DFT results

Rh3Ru3Na2P5 (I-4m2)
functional: r2SCAN+rVV10
density of states at the Fermi level: 0.288 per eV per atom